Computed values

With optB88-vdW, we obtain for nitrogen-site oxygen (site 3 of 4) in trigonal Ti2W5C3N4 in #156 (x_O = 8.33%) a density of states within about 0.4 eV of the Fermi level of 0.380 states/eV per atom.
With HSE06 hybrid DFT, we obtain for a neutral Ba vacancy (site 1 of 2) in Ba2AgCu in R3m (28-atom cell) a density of states within about 0.4 eV of the Fermi level of 0.634 states/eV per atom.